Computed values

gas-phase reaction MoCl5I → MoCl5 + I / a collision-limit estimate on PBE0-D3(BJ) (remark: not checked against measurements; at the collision or kT/h limit) / maximum possible log10 k∞ at 200 °C, k∞ in s⁻¹: 13.0
the gas-phase reaction Ti(C5Me5)(OMe)3 → Ti(C5Me5)(OMe)2 + OMe / a collision-limit estimate on ωB97M-V//PBE0-D3(BJ) (remark: not checked against measurements) / maximum possible log10 k∞ at 200 °C, k∞ in s⁻¹: -18.1 / maximum possible log10 k∞ at 300 °C, k∞ in s⁻¹: -11.5 / maximum possible log10 k∞ at 400 °C, k∞ in s⁻¹: -6.9
gas-phase reaction TiF4(PMe3) → TiF4 + PMe3 / a collision-limit estimate on CCSD(T)//PBE0-D3(BJ) (remark: not checked against measurements) / maximum possible log10 k∞ at 200 °C, k∞ in s⁻¹: 10.3 / maximum possible log10 k∞ at 300 °C, k∞ in s⁻¹: 11.6 / maximum possible log10 k∞ at 400 °C, k∞ in s⁻¹: 12.5
gas-phase reaction Rh(hfac)(CO)2 → Rh(CO)2 + hfac, hfac: hexafluoroacetylacetonato / a collision-limit estimate on ωB97M-V//PBE0-D3(BJ) (remark: not checked against measurements) / maximum possible log10 k∞ at 200 °C, k∞ in s⁻¹: -25.3 / maximum possible log10 k∞ at 300 °C, k∞ in s⁻¹: -17.0 / maximum possible log10 k∞ at 400 °C, k∞ in s⁻¹: -11.2
gas-phase reaction GaCl2(StBu) → GaCl2 + StBu / a collision-limit estimate on ωB97M(2)//PBE0-D3(BJ) (remark: not checked against measurements) / maximum possible log10 k∞ at 200 °C, k∞ in s⁻¹: -16.8 / maximum possible log10 k∞ at 300 °C, k∞ in s⁻¹: -10.4 / maximum possible log10 k∞ at 400 °C, k∞ in s⁻¹: -6.0
gas-phase reaction Ag(hfac)(NH3) → Ag(hfac) + NH3, hfac: hexafluoroacetylacetonato / a collision-limit estimate on r2SCAN-D4//PBE0-D3(BJ) (remark: not checked against measurements) / maximum possible log10 k∞ at 200 °C, k∞ in s⁻¹: 4.0 / maximum possible log10 k∞ at 300 °C, k∞ in s⁻¹: 6.2 / maximum possible log10 k∞ at 400 °C, k∞ in s⁻¹: 7.8
gas-phase reaction V(NCO)4 → V(NCO)3 + NCO / a collision-limit estimate on PBE0-D3(BJ) (remark: not checked against measurements) / maximum possible log10 k∞ at 200 °C, k∞ in s⁻¹: -17.2 / maximum possible log10 k∞ at 300 °C, k∞ in s⁻¹: -11.0 / maximum possible log10 k∞ at 400 °C, k∞ in s⁻¹: -6.6
gas-phase reaction SnCl3(NHEt) → SnCl3 + NHEt / a collision-limit estimate on ωB97M-V//PBE0-D3(BJ) (remark: not checked against measurements) / maximum possible log10 k∞ at 200 °C, k∞ in s⁻¹: -10.6 / maximum possible log10 k∞ at 300 °C, k∞ in s⁻¹: -5.4 / maximum possible log10 k∞ at 400 °C, k∞ in s⁻¹: -1.7
gas-phase reaction GeMe3(nBu) → GeMe3 + nBu / a collision-limit estimate on ωB97M-V//PBE0-D3(BJ) (remark: not checked against measurements) / maximum possible log10 k∞ at 200 °C, k∞ in s⁻¹: -15.6 / maximum possible log10 k∞ at 300 °C, k∞ in s⁻¹: -9.3 / maximum possible log10 k∞ at 400 °C, k∞ in s⁻¹: -4.9
gas-phase reaction Co(CO)4 → Co(CO)3 + CO / a collision-limit estimate on r2SCAN-D4//PBE0-D3(BJ) (remark: not checked against measurements) / maximum possible log10 k∞ at 200 °C, k∞ in s⁻¹: 0.8 / maximum possible log10 k∞ at 300 °C, k∞ in s⁻¹: 3.7 / maximum possible log10 k∞ at 400 °C, k∞ in s⁻¹: 5.8
the gas-phase reaction In(NH2)(NMe2)2 → In(NH2)(NMe2) + NMe2 / a collision-limit estimate on ωB97M-V//PBE0-D3(BJ) (remark: not checked against measurements) / maximum possible log10 k∞ at 200 °C, k∞ in s⁻¹: -7.0 / maximum possible log10 k∞ at 300 °C, k∞ in s⁻¹: -2.4 / maximum possible log10 k∞ at 400 °C, k∞ in s⁻¹: 0.8
gas-phase reaction GaMe2Et → GaMe2 + Et / a collision-limit estimate on ωB97M(2)//PBE0-D3(BJ) (remark: not checked against measurements) / maximum possible log10 k∞ at 200 °C, k∞ in s⁻¹: -14.0 / maximum possible log10 k∞ at 300 °C, k∞ in s⁻¹: -8.2 / maximum possible log10 k∞ at 400 °C, k∞ in s⁻¹: -4.1